DFT results

an O vacancy with added N near the interface of amorphous Al2O3 on amorphous InGaZnO4, 0.7 Å into the amorphous InGaZnO4 from interface 2 by HSE (remark: one site in one model; not checked against measurements) => N binding energy at fixed charge state q = +1 (free-atom reference, positive = bound) 5.15 eV, N binding energy at fixed charge state q = 0 (free-atom reference, positive = bound) 4.84 eV
V_O + N near the interface of a-SiO₂ on a-InGaZnO₄, 1.3 Å into the amorphous InGaZnO4 from interface 1 by HISS (remark: one site in one model; a lower structure may be missing; includes a wider rearrangement of the stack; not checked against measurements) => N binding energy at fixed charge state q = +2 (free-atom reference, positive = bound) 1.24 eV
V_O + N near the interface of a-Al₂O₃ on a-InGaZn₄O₇, 2.2 Å into the amorphous InGaZn4O7 from interface 1 by r²SCAN (remark: one site in one model; a lower structure may be missing; not checked against measurements) => binding energy of N relative to a free N atom (positive if bound), Fermi level at midgap of amorphous InGaZn₄O₇ 3.68 eV